{"compound": "tetragonal Hf6FeNi", "space_group": "#139", "system": "(100) face, 11.2 Å thick", "method": "r²SCAN", "workfunction [eV]": 3.86}
{"compound": "antiperovskite Co3SnC", "space_group": "#221", "system": "tin-site arsenic (As_Sn), on 1 of 7 sublattice sites", "method": "PBEsol+DMFT", "largest persistent d-electron local moment in the paramagnet [μ_B]": 0.343, "largest instantaneous d-electron local moment [μ_B]": 1.446}